Compound & System & Method & Remark & Internuclear distance r between the attacked silicon and the chlorine of the attacking molecule [Å] \\
\hline
methylated silica glass (SiCOH) with three Si atoms for every two methyl groups (simulation cell Si27C18O45H54) & reaction Si-CH3 + HCl → Si-Cl + CH4 of one molecule with one Si-CH3 bond, in the cleavage product of one 1.83 Å bond selected for a low-lying TS, attacked Si originally coordinated to 3 O and 1 C, departing C to 3 H and 1 Si at 111°, 111° and 111° relative to that bond & r2SCAN+rVV10 & the glass is a bond-switching model & 2.03 \\
a-SiC:H (42 at.% H, Si40C44H60) & reaction Si-CH3 + HCl → Si-Cl + CH4 of one molecule with one Si-CH3 bond, at one 1.88 Å bond picked for a low transition state and as typical, with the attacked Si bonded to 4 C, and the leaving C to 3 H and 1 Si at angles of 106°, 108° and 120° to the bond, in the product & r2SCAN+rVV10 & the glass is a bond-switching model & 2.10 \\
Si36N22C28H54 model of a-SiCN:H at 39 at% H & reaction Si-CH3 + HCl → Si-Cl + CH4 of one molecule with one Si-CH3 bond, in the cleavage product of one 1.87 Å bond selected for a low-lying TS, attacked Si originally coordinated to 1 N and 3 C, departing C to 3 H and 1 Si at 111°, 111° and 112° relative to that bond & r2SCAN+rVV10 & the glass is a bond-switching model & 2.10 \\
organosilicate glass (SiCOH) with one methyl group to three Si (modelled as Si30C10O55H30) & reaction Si-CH3 + HCl → Si-Cl + CH4 of one molecule with one Si-CH3 bond, at one 1.84 Å bond picked for a low product, with the attacked Si bonded to 3 O and 1 C, and the leaving C to 3 H and 1 Si at angles of 111°, 111° and 111° to the bond, in the product & r2SCAN+rVV10 & the glass is a bond-switching model & 2.04 \\